crystal & case & theory & remark & thermochemical threshold at 0 K [eV] \\
\hline
dissociative electron attachment to gas-phase MoBr(CO)₃ yielding Mo(CO)₃⁻ + Br & - & CCSD(T)//ωB97X-D3(BJ) & not checked against measurements & 1.66 \\
polar dissociation of an isolated SiHFI₂ molecule to SiHI₂⁺ and F⁻ by electron impact & - & ωB97M-V//ωB97X-D3(BJ) & not checked against measurements & 10.34 \\
the gas-phase dissociative ionization e⁻ + SiF2(OMe) → SiF2 + OCH3⁺ (rearranged) + 2 e⁻ & - & ωB97M-V//ωB97X-D3(BJ) & not checked against measurements & 9.79 \\
gas-phase ion-pair formation e⁻ + CuCl(C2Me2) → Cu(C2Me2)⁺ + Cl⁻ + e⁻ & C2Me2: 2-butyne & r2SCAN-D4//ωB97X-D3(BJ) & not checked against measurements & 7.48 \\
gas-phase dissociative ionization e⁻ + Fe(CO)3(SMe2) → Fe(CO)3⁺ + Me2S + 2 e⁻ & - & r2SCAN-D4//ωB97X-D3(BJ) & not checked against measurements; a ground state's spin is unsure & 9.24 \\
gas-phase ion-pair formation e⁻ + ZnEt(NMe2) → ZnEt⁺ + NMe2⁻ + e⁻ & - & PBE0-D3(BJ)//ωB97X-D3(BJ) & not checked against measurements & 9.33 \\
gas-phase dissociative ionization e⁻ + SeMe(NHMe) → Se(NHMe)⁺ + CH3 + 2 e⁻ & - & PBE0-D3(BJ)//ωB97X-D3(BJ) & not checked against measurements & 10.38 \\
gas-phase ion-pair formation e⁻ + Y(OMe)2 → Y(OMe)⁺ + OCH3⁻ + e⁻ & - & ωB97M-V//ωB97X-D3(BJ) & not checked against measurements & 8.85 \\
gas-phase dissociative electron attachment e⁻ + Ti(CH2SiMe3)Cl3 → Ti(CH2SiMe3)Cl2⁻ + Cl & - & B2GP-PLYP-D3(BJ)//ωB97X-D3(BJ) & not checked against measurements & 2.78 \\
gas-phase ion-pair formation e⁻ + OsMe → Os⁺ + CH3⁻ + e⁻ & - & ωB97M-V//ωB97X-D3(BJ) & not checked against measurements & 10.91 \\
gas-phase dissociative ionization e⁻ + SiF2(OEt) → SiF(OEt) + F⁺ + 2 e⁻ & - & PBE0-D3(BJ)//ωB97X-D3(BJ) & not checked against measurements & 21.94 \\
dissociative electron attachment to gas-phase TaO₂I yielding TaOI⁻ + O & - & CCSD(T)//ωB97X-D3(BJ) & not checked against measurements & 5.03 \\
the gas-phase dissociative ionization e⁻ + nHexNH2 → CH3CH2CH2CH2CH2CH2 + NH2⁺ + 2 e⁻ & parent molecule: hexylamine & r2SCAN-D4//ωB97X-D3(BJ) & - & 14.34 \\
dissociative electron attachment to gas-phase SiHCl₂I yielding SiCl₂I⁻ + H & - & PBE0-D3(BJ)//ωB97X-D3(BJ) & not checked against measurements & 0.61 \\
gas-phase dissociative ionization e⁻ + InCl2(OSiMe3) → InCl2 + OSiMe3⁺ (rearranged) + 2 e⁻ & - & r2SCAN-D4//ωB97X-D3(BJ) & not checked against measurements & 9.60 \\
gas-phase dissociative electron attachment e⁻ + Mo(acac)2 → Mo(acac) + acac⁻ & acac: acetylacetonato & ωB97M-V//ωB97X-D3(BJ) & not checked against measurements; a ground state's spin is unsure & 2.77 \\
the gas-phase dissociative electron attachment e⁻ + AlH3(C2H4) → AlH2(C2H4)⁻ + H & - & r2SCAN-D4//ωB97X-D3(BJ) & not checked against measurements & 1.28 \\
the gas-phase dissociative electron attachment e⁻ + GeMe2F → GeMe2⁻ + F & - & PBE0-D3(BJ)//ωB97X-D3(BJ) & not checked against measurements & 3.77 \\
gas-phase dissociative ionization e⁻ + MoOCl(OMe) → MoCl(OMe)⁺ + O + 2 e⁻ & - & B2GP-PLYP-D3(BJ)//ωB97X-D3(BJ) & not checked against measurements & 14.22 \\
process e⁻ + Ni(NH₃) → Ni⁻ + NH₃ (DEA, gas phase) & - & CCSD(T)//ωB97X-D3(BJ) & not checked against measurements; a ground state's spin is unsure & -0.38 \\
H-atom loss on electron ionization of gaseous SiH(NiPr₂) (products: Si(NiPr₂)⁺ + H + 2 e⁻) & - & r2SCAN-D4//ωB97X-D3(BJ) & not checked against measurements & 9.02 \\
gas-phase electron-impact dissociative ionization Si(SiCl₃) + e⁻ → SiCl₃⁺ + Si + 2e⁻ & - & ωB97M-V//ωB97X-D3(BJ) & not checked against measurements & 10.56 \\
polar dissociation of an isolated HfS₂ molecule to HfS⁺ and S⁻ by electron impact & - & ωB97M-V//ωB97X-D3(BJ) & not checked against measurements & 10.04 \\
the gas-phase dissociative electron attachment e⁻ + TiF2Cl → TiFCl + F⁻ & - & ωB97M-V//ωB97X-D3(BJ) & not checked against measurements & 2.84 \\